Calculated properties

| Compound | Symmetry | Case | Functional | Remark | Equilibrium activation energy Q for diffusion via Ni vacancies in the Ni-rich limit, measured from its lowest-energy site [eV] | Al-rich equilibrium activation enthalpy of diffusion via V_Ni, with its most stable site as the zero of energy [eV] |
|---|---|---|---|---|---|---|
| nickel monoaluminide | Pm-3m, no. 221 | molybdenum impurity atoms dissolved, rich limits set by the pure elements or spontaneous vacancies, ignoring other compounds | DFT (r2SCAN) | this method missed its lab check; this route is in doubt | 4.60 | 2.71 |